| formula | theory | remark | result |
|---|---|---|---|
| Fm-3m Au(111) on R-3m KTbS2(0001), fit 3 | r²SCAN+rVV10 with HSE06 band edges | this method failed a lab check: a barrier's change between two metals on one substrate; 4f levels left out | n-type Schottky barrier height 2.86 eV; p-type Schottky barrier height 0.278 eV |
| Li(110)/Co2FeGa(110) stack | r²SCAN+rVV10 | - | W_sep 2.01 J/m²; minimum interfacial distance 2.40 angstrom; interfacial contact potential -1.48 eV |